Computed values

| Compound | Space group | Case | Theory | Shear elastic modulus [GPa] | Young modulus [GPa] |
|---|---|---|---|---|---|
| V6GeSe | Pm-3 | - | DFT-PBE | 103 | 260 |
| tantalum iron phosphide (Ta$_{4}$FeP) | P4/mcc | without spin polarization | DFT (r2SCAN) | 112 | 289 |